{"formula": "clean AlAs(110)", "case": "band of the skeletal bend at C bonded to As and three C (mixed with the bend of AsH bonded to Al and C; bend of AsH bonded to three Al; the 2nd highest in wavenumber of 3 such; one mode per cell) at the reacting site after the step AsH2C(CH3)3(g) → AsHC(CH3)3* + H* (at two bonded surface atoms (bare Al and bare As)), 1.4 nm² cell", "xc": "rev-vdW-DF2", "remark": "not checked against measurements; the product may have lower forms", "IR band intensity per simulation cell (electric field along the surface normal) [km/mol]": 0.2}
{"formula": "ligand substitution reaction [In(H2O)6]³⁺ + C2H3N → [In(C2H3N)(H2O)5]³⁺ + H2O in water", "case": "ligand, in any protonation state: acetonitrile", "xc": "DLPNO-CCSD(T)/CBS//B3LYP-D4 plus ωB97M-V/SMD solvation with no outer waters", "remark": "the same calculation in ωB97M-V/SMD missed its lab check; the method's mean absolute error on like measurements is 9.5 log units", "log stability constant (log₁₀ K) at 25 °C": -2.3}
{"formula": "Si2* dissociation into 2 Si* on the Al/Sc-terminated Al3Sc(111) surface", "xc": "rev-vdW-DF2", "remark": "this method missed its lab check; the saddle has no imaginary mode on a rigid slab; the barrier may be too low, as DFT didn't follow the whole path", "transition-state energy relative to the adsorbed reactant [eV]": 0.15}
{"formula": "the aqueous cleavage of the Si-O bond of Si(OH)3-OSi(OH)3 (a cluster model of SiO2) by HF with H3O⁺", "case": "3 further explicit waters, etchant at 1 mol/L, its parts already together, an alternative to the lowest path found, associative path", "xc": "ωB97M-V/SMD//B3LYP-D4", "remark": "this method missed its lab check", "Gibbs free energy barrier at 25 °C (largest rise from the reactants or any preceding minimum) [kJ/mol]": 58.6}
{"formula": "Si(001)-(2×1) with all other surface sites capped by Br", "case": "reaction PH3(g) → PH2* + H* (dissociative adsorption) at the two atoms of one dimer (bare Si and bare Si), 2.36 nm² cell", "xc": "HSE06-D3(BJ)//r2SCAN+rVV10", "remark": "r2SCAN+rVV10 missed its lab check on barriers", "E_a from the adsorbed state [eV]": 0.74, "E_TS relative to separated reactants [eV]": -0.90, "activation energy of the reverse reaction [eV]": 1.67}
{"formula": "Mn-on-Al substitutional defect at a CsCl-type RuAl Σ5 (310)[001] symmetric tilt CSL boundary", "case": "3.55 solute atoms per nm²", "xc": "r2SCAN + Landauer transport", "remark": "this method missed its lab check on pure metals' clean boundaries; what a magnetic solute adds depends strongly on the functional; may not be converged", "change in specific resistance relative to the clean grain boundary [fΩ m²]": 0.1, "area-normalized resistance [fΩ m²]": 2.49, "average electron reflection coefficient [%]": 76.5, "area-normalized Landauer conductance [×10¹⁵ S/m²]": 0.3071}
{"formula": "gas-phase dissociative electron attachment e⁻ + SiCl3(dmp) → SiCl3 + dmp⁻", "case": "dmp: 3-dimethylaminopropyl", "xc": "r2SCAN-D4//ωB97X-D3(BJ)", "remark": "not checked against measurements", "thermodynamic energy threshold E_thr at 0 K [eV]": 3.70}
{"formula": "reaction MoF6* + H* → MoF5* + HF* on Si-terminated Mo3Si(110)", "xc": "RPBE//rev-vdW-DF2", "activation energy relative to the separately adsorbed reactants [eV]": 1.79}
{"formula": "substrate-free Hf0.5Zr0.5O2 film 8 cation layers thick, cut parallel to the (110) plane of the monoclinic P21/c crystal", "case": "Hf and Zr in alternate planes, 2×1 cell, bare", "xc": "PBEsol on r2SCAN+rVV10 geometries", "remark": "not checked against measurements", "specific surface energy (mean of both faces) [J/m2]": 1.45, "energy with respect to the bulk monoclinic (P21/c) phase [meV per cation]": 432.3, "relative energy of the parent bulk polymorph, referenced to bulk monoclinic P21/c [meV per cation]": 0.1, "abs(E_vac(top face) − E_vac(bottom face)) [eV]": 0.04}
{"formula": "the first intermediate in the aqueous cleavage of the Zr-O bond of Zr(OH)2F-OZr(OH)3 (a cluster model of ZrO2) by HF with H3O⁺", "case": "3 further explicit waters, etchant at 1 mol/L, its parts already together, a path on which the metal first binds the new group; at this point: with the bond whole and a new group other than water on the metal", "xc": "ωB97M-V/SMD//B3LYP-D4", "Zr–O(leaving group) Wiberg bond index": 0.72, "net atomic charge of the zirconium centre from intrinsic atomic orbitals [e]": 1.78, "IAO charge on the leaving O [e]": -0.80}
{"formula": "polar orthorhombic (Pca21) Hf0.5Zr0.5O2 with Mg on 3.12% of the cation sites and compensating vacancies on 1.56% of the O sites", "case": "(111) film at +3% biaxial strain, one quasi-random Zr16Hf15MgO63 cell", "xc": "PBEsol", "remark": "not checked against measurements", "mean static k value at fixed strain": 30.0, "out-of-plane static dielectric constant at fixed strain": 28.5, "ε_∞ (mean)": 5.23, "clamped static relative permittivity along a (long axis)": 23.0, "ε_22(0), electronic plus ionic, at fixed strain": 33.3, "ε_c at fixed strain (static, polar axis)": 33.9}
{"formula": "aqueous Sn-O scission with F⁻ as the etching species (Sn(OH)3-OSn(OH)3 cluster for SnO2)", "case": "6 further explicit waters, etchant at 1 mol/L, a path on which the metal first binds the new group", "xc": "ωB97M-V/SMD//B3LYP-D4", "remark": "this method missed its lab check; no saddle was found, so a constrained structure stands in for it; includes the metal's uptake of water; the metal may hold too few waters; forms with a further bridge, which can be much lower, were left out", "G_rel of the 3rd TS (Sn-O bond-breaking step, T = 25 °C, zero at isolated reactants) [kJ/mol]": -58.5}
{"formula": "butanal adsorbed on bare Co(0001)", "case": "coverage 1.19 per nm², intact", "xc": "r2SCAN+rVV10", "shortest adsorbate–surface O–Co distance [Å]": 2.00, "shortest adsorbate–surface C–Co distance [Å]": 1.99, "largest change in carbon-oxygen bond length on adsorption [Å]": 0.169, "largest change in carbon-hydrogen bond length on adsorption [Å]": -0.023, "maximum adsorption-induced C–C bond length change [Å]": 0.016}
{"formula": "amorphous InGaZnO4 of low density (5.24 g/cm³)", "case": "O atom (bonded to 1 In, 1 Ga and 1 Zn at 1.84 to 2.08 Å), defect-free, quenched sample 6", "xc": "HSE06 on r2SCAN geometries", "remark": "such values missed their lab check; a learned potential made the glass", "C_Q (e²qQ/h) of ¹⁷O [MHz]": 5.11}
{"formula": "a Si dangling bond (backed by two Si and one O) with added OH near the interface of Al2O3 on Si(001)", "case": "0.6 Å into the Si from interface 2, the lower (001) face of Si against Al2O3", "xc": "HSE06", "remark": "one site in one model; shallow levels aren't counted; a lower structure may be missing; the passivant also bonds to other atoms", "Fermi-level-independent charge state within the band gap of Si [e]": 0.00}
{"formula": "clean AlN(10-10)", "case": "reaction GaCl3(g) → GaCl2* + Cl* (dissociative adsorption; GaCl2 goes to the N atom and Cl to the Al atom) at two bonded surface atoms (bare Al and bare N), 1.23 nm² cell", "xc": "rev-vdW-DF2//r2SCAN+rVV10", "remark": "r2SCAN+rVV10 missed its lab check on barriers; a higher saddle may lie on the way; the saddle covers only a later part of the step; the saddle may be that of another motion", "E_a from the adsorbed state [eV]": 0.14, "E_TS relative to separated reactants [eV]": -3.50, "activation energy of the reverse reaction [eV]": 0.25}
{"formula": "iridium monosilicide", "sg": "Pnma", "case": "V_Si–N complex, N next to 4 Ir, host Ir displaced off the lattice sites, including the vacancy's formation, N taken from NH3 with release of H2, removed Si referred to the pure element", "xc": "RPBE on rescaled r2SCAN geometries", "remark": "not checked against measurements", "heat of solution without zero-point correction [eV]": 5.23, "energy of dissolution (r2SCAN ZPVE included) [eV]": 4.83}
{"formula": "amorphous multicomponent oxide with In, Ga and Zn cations in a mole ratio of 1:2:1", "case": "O atom (bonded to 1 In, 1 Ga and 1 Zn; 2.69 Å from the defect) at an O vacancy holding one H (charge +1; as H on metal; the missing O was bonded to 1 In, 2 Ga and 1 Zn; nearest metals Zn at 1.9 Å, In at 2.0 Å, Ga at 2.4 Å, Ga at 2.9 Å and Ga at 3.2 Å)", "xc": "LAK on r2SCAN geometries", "remark": "such values missed their lab check; a learned potential made the glass; includes a lasting rearrangement of the glass", "C_Q (e²qQ/h) of ¹⁷O [MHz]": 4.38}
{"formula": "ruthenium", "sg": "P63/mmc", "case": "Mg_Ru at the unstable stacking fault along the 1/3[1-100] slip path on (0001)", "xc": "r2SCAN", "remark": "not checked against measurements; the reference site may not be converged", "segregation energy at the site closest to the fault plane (negative = bound) [eV]": -0.698, "Δγ per 1% of sites (dilute random solution estimate) [mJ/m²]": -26.9}
{"formula": "Ge dangling bond back-bonded to three O atoms near the GeO2/Ge(001) interface", "case": "3.7 Å into the amorphous GeO2 from interface 2, total charge 0, reaction: Ge• + HCl → Ge-Cl + H", "xc": "RPBE", "remark": "one path at one site in one model; the released atom ends up bonded, not free; an end point may not be fully relaxed; more than one step, with one saddle converged; not checked against measurements", "relative energy of the transition state (zero: separated neutral dangling bond and HCl gas molecule) [eV]": 2.03}
{"formula": "bare cubic TaN(100), distorted", "case": "C atom (in C5H7O; bonded to 3 H and C; one of 2 alike) of reacted acetylacetone (enol) (split into C5H7O (on Ta) and OH (on Ta)), coverage 0.65 per nm²", "xc": "r2SCAN ΔSCF on r2SCAN+rVV10 geometries", "remark": "not checked against measurements; the thin slab distorts; the surface is metastable, as it has a lower form; the slab is probably too thin, so it may be 0.4 eV off; other products may be lower", "core-level C 1s binding-energy shift (relative to C bonded to 3 H and C in gaseous Hacac, 1.49 Å from its heavy neighbour, after adding the adsorbate-free surface's work function) [eV]": -3.14, "initial-state part of the C 1s shift (relative to C bonded to 3 H and C in gaseous Hacac, 1.49 Å from its heavy neighbour, after adding the adsorbate-free surface's work function) [eV]": -0.50, "final-state (screening) part of the C 1s shift (relative to C bonded to 3 H and C in gaseous Hacac, 1.49 Å from its heavy neighbour, after adding the adsorbate-free surface's work function) [eV]": -2.64}
{"formula": "single Na atom on freestanding 1H-phase NbS2 monolayer with two S vacancies on opposite faces at nearest sites", "xc": "r2SCAN+rVV10 on rev-vdW-DF2 geometries", "remark": "this method missed its lab check; noisy, as this method makes the sheet falsely magnetic", "E_TS (through-sheet penetration, free atom = 0) [eV]": 0.12, "transition-state energy of through-layer migration, adatom on the pristine layer as reference [eV]": 3.35}
{"formula": "loss of C2H4 from gas-phase Co(C2H4)2⁺ to form Co(C2H4)⁺", "xc": "ωB97M-V//ωB97X-D3(BJ)", "remark": "not checked against measurements; unsure, as CCSD(T) disagrees; the double hybrid and the other functionals disagree", "0 K dissociation energy [eV]": 1.79}
{"formula": "gas-phase reaction Hf(CH3)2Cp2 + Si(NH2)4 → Hf(CH3)(NH2)Cp2 + Si(CH3)(NH2)3", "case": "second reactant: a molecular model of an amino group; surface modeled: silicon nitride", "xc": "PW6B95-D3(BJ)//ωB97X-D3(BJ)", "remark": "not checked against measurements", "reaction enthalpy ΔH_r (298 K) [kJ/mol]": -35.2}